With PBEsol, we obtain for Al3Ge2MnY3 (10-10) (P-62m) (11.9 Å thick film) (remark: not the ground state) a net magnetic moment of 0.3 μB per atom. With r²SCAN, we obtain for Pd5V2 (C2/c) a net magnetic moment of 0.5 μB per atom. Calculations on AlCuFeTi (110) (F-43m) (8.3 Å thick film) with PBEsol (remark: doubtful) yield a net magnetic moment of 0.0 μB per atom. With BLYP+U+SOC, we obtain for AlB2-type B2Tb a net magnetic moment of 2.1 μB per atom. With LDA, we obtain for the (11-20) surface of NiPt (P3m1) (6.7 Å film) a net magnetic moment of 0.5 μB per atom. Calculations on Co2NiRh (11-20) (P3m1) (6.4 Å thick film) with PBEsol yield a net magnetic moment of 1.2 μB per atom. With PBEsol, we obtain for Fe2NS3 (Pm) a net magnetic moment of 0.1 μB per atom. With PBEsol, we obtain for the (10-10) surface of IrCo2NiGa4 (R-3m) (5.9 Å film) a net magnetic moment of 0.0 μB per atom. With r²SCAN, we obtain for a slab cut parallel to the (11-20) plane of AsBaPd (thickness ~9 Å, Co replacing the outermost Pd atoms) a net magnetic moment of 0.4 μB per atom. With PBEsol, we obtain for MnNiSe3 (R-3) a net magnetic moment of 0.5 μB per atom. Calculations on CCr2Pd2 (10-11) (R-3m) (9.6 Å thick film) with r²SCAN (remark: doubtful) yield a net magnetic moment of 0.6 μB per atom. With LDA, we obtain for the (100) surface of Rh2CoSn (I4/mmm) (8.0 Å film) a net magnetic moment of 0.6 μB per atom. With PBEsol, we obtain for NaCl-type NpSb (001) (12.2 Å thick film) a net magnetic moment of 2.0 μB per atom. With PBEsol, we obtain for the (001) surface of Cr2As (P4/nmm) (6.2 Å film) (remark: doubtful) a net magnetic moment of 0.3 μB per atom. With r²SCAN, we obtain for Co5Mn (Amm2) a net magnetic moment of 1.9 μB per atom. With r²SCAN+rVV10, we obtain for Sr2PbO4-type GeMn2O4 (010) (9.3 Å thick film) (remark: not the ground state) a net magnetic moment of 1.4 μB per atom. Calculations on Cu4Ni4Pd (I4/mmm) with r²SCAN+rVV10 yield a net magnetic moment of 0.2 μB per atom. Calculations on the (11-20) surface of BaRhBiO6 (P312) (5.4 Å film) with LDA yield a net magnetic moment of 0.0 μB per atom. Calculations on CrGe2O8V (Imm2) with HSE06 yield a net magnetic moment of 0.2 μB per atom. Calculations on GaNiO6SiSn (R3) with HSE12 yield a net magnetic moment of 0.1 μB per atom. Calculations on CuGd (110) (Pm-3m) (12.2 Å thick film) with HSEsol (remark: doubtful) yield a net magnetic moment of 3.8 μB per atom. Calculations on a slab cut parallel to the (101) plane of CCo4Ga2Mn2 (≈8-Å-thick layer with the outermost Co substituted by Ni, indices in the ordered crystal's lattice basis) with PBEsol yield a net magnetic moment of 0.8 μB per atom. With PBEsol, we obtain for Fe2PtNi6 (C2/m) a net magnetic moment of 1.1 μB per atom. Calculations on a 2D sheet of I6Mg2V (P-31m) (2-layer slab) with rVV10 yield a net magnetic moment of 0.3 μB per atom. With HISS, we obtain for Co2NiPd (11-20) (P-6m2) (5.1 Å thick film) (remark: doubtful: the cells may be in different spin or electronic states, so their differences needn't come from the stated change) a net magnetic moment of 1.3 μB per atom. Calculations on La2O6VZn (11-20) (R-3) (11.1 Å thick film) with PBEsol yield a net magnetic moment of 0.1 μB per atom. With r²SCAN, we obtain for CaMnP2Rh (100) (I-4m2) (3.9 Å thick film) a net magnetic moment of 0.8 μB per atom. With TASK, we obtain for Al2FeMn (100) (I-4m2) (3.6 Å thick film) a net magnetic moment of 1.3 μB per atom. Calculations on B2Mn2Zr (100) (I4/mmm) (8.4 Å thick film) with HISS yield a net magnetic moment of 1.4 μB per atom. Calculations on CoIr2Ru (I4/mmm) with PBEsol (remark: doubtful: the cells may be in different spin or electronic states, so their differences needn't come from the stated change) yield a net magnetic moment of 0.1 μB per atom. Calculations on the (11-20) surface of Fe5Co (P-3m1) (5.9 Å film) with r²SCAN yield a net magnetic moment of 2.6 μB per atom. With HSE06, we obtain for Cd9Ce2Y (Immm) a net magnetic moment of 0.2 μB per atom.